Crystal & Symmetry & Case & Theory & Remark & Highest optical phonon frequency at Γ [cm⁻¹] \\
\hline
AuCu2S4Sb & I-42m, #121 & - & HSEsol & without LO-TO splitting & 365 \\
AlPd2Ta & P4/mmm, #123 & (001)-plane biaxial strain: +1% & PET-OMat-S (machine-learned potential) & without LO-TO splitting & 282 \\
Pb2SeTe & P4/nmm, #129 & - & SOGGA & without LO-TO splitting & 122 \\
Ag2CaGeS4 & I222, #23 & [100] axis strained uniaxially by +1.5% & r2SCAN & without LO-TO splitting & 387 \\